DFT results

- tetragonal SrWO₄, +0.8% [110] uniaxial strain: r2SCAN meta-GGA atomic volume 14.7 Å3/atom
- W₃Rh₂Pt (P3m1, trigonal): GGA-PBEsol atomic volume 14.9 Å3/atom
- Nb₂WVC₄ (Cm, monoclinic): GGA-PBEsol atomic volume 10.5 Å3/atom
- Pd₄Au (C2/m, monoclinic): optB88-vdW atomic volume 15.9 Å3/atom